Computed values

Ru5ZnSi4 (P4/mmm), (001) surface | r²SCAN (remark: on the Ru side of (001), next to Ru) | dissociation barrier of adsorbed N₂ (r2SCAN) 1.86 eV | energy barrier for dissociating gaseous N₂ on the surface (r²SCAN) 0.68 eV | adsorption energy ΔE_ads of N₂ dissociated into neighboring fragments, calculated with r2SCAN 0.15 eV | r²SCAN transition state energy for dissociative chemisorption of N₂ 0.679 eV